Simulation summary

LiK$_{5}$SbAs [R3m] was studied in HSE03, where its formation energy referenced to the R$\bar{3}$m phases of K$_{5}$LiSb$_{2}$ and K$_{5}$LiAs$_{2}$ equals 3.209 meV per atom.